crystal, system, functional, remark, result
"near-interfacial germanium vacancy in a SiO2/Si0.75Ge0.25 heterostructure ((110) orientation, Si0.75Ge0.25 strained to match Si)", "2.8 Å into the Si0.75Ge0.25 from interface 1, site bonded to 4 Si", r2SCAN, one site in one model; includes a wider rearrangement of the stack; not converged with the cell's size; the same calculation in HSE06 missed its lab check, "Et − Ev (0/-1), Si0.75Ge0.25 0.25 eV"
interstitial H near the interface of pseudomorphic Si on Si0.75Ge0.25(001), "4.1 Å on the Si side of interface 1, coordinated by 2 Si at charge +1 and by 1 Si at charge -1", HSE06, one site in one model; this method missed its lab check, "Et − Ev (+1/-1), Si0.75Ge0.25 0.58 eV; trap depth below the Si0.75Ge0.25 conduction band edge, +1/-1 transition 0.43 eV; ε(+1/-1) − E_VBM, Si 0.75 eV; EC − Et (+1/-1, Si) 0.24 eV"
vacancy on the Si site near the interface of HfO2/SiO2 on Si0.75Ge0.25(001) pseudomorphic to Si, "depth 3.1 Å in Si0.75Ge0.25 from interface 1, upper Si0.75Ge0.25(001)/SiO2 interface", HSE06, one site in one model; the defect moves or rebonds away from this site; this method missed its lab check, "Et − Ev (0/-2), Si0.75Ge0.25 0.34 eV"